Within PBEsol, the (010) surface plane of monoclinic ZrTiS4 in P2_1/m (5.5 Å thick layer) is found to have a surface energy of 0.9 J/m2.
Cl at the O position (site 5 of 5) in rhombohedral Ag2Nb4O11 in R3c (site fraction 1/22) was studied in MACE-MPA-0+D3(BJ) (machine-learned potential), where its substitution energy equals 3.1 eV.
Si at the P position in cubic In4AsP3 in P-43m (site fraction 1/12) was studied in r²SCAN, where its calculated widest gap near the Fermi level equals 0.691 eV and its calculated gap between filled and empty levels equals 0.000 eV.
Within r²SCAN, the (010) surface of HfTa2ZrNbC5 in Imm2 (9.0 Å film) is found to have a density of states within about 0.2 eV of the Fermi level of 0.237 states/eV per atom.
The (100) surface plane of orthorhombic TiNiSi (6.1 Å thick layer) was studied in r²SCAN, where its density of states within about 0.2 eV of the Fermi level equals 0.582 states/eV per atom.
Ti at the Ga position (site 1 of 2) in trigonal Ga2InP3 in P3m1 (site fraction 1/8) was studied in r²SCAN, where its substitution energy equals 0.3 eV.
Within LDA, the (110) surface plane of zinc-blende indium phosphide (12.5 Å thick layer) is found to have an ionization potential of 5.2 eV. Experimentally, it has an ionisation energy of 5.68 eV (single crystal, (110) face, photoelectric threshold).
The (10-10) surface plane of rhombohedral HfNbC2 in R-3m (3.7 Å thick layer) was studied in PBEsol, where its calculated band gap equals 0.0 eV.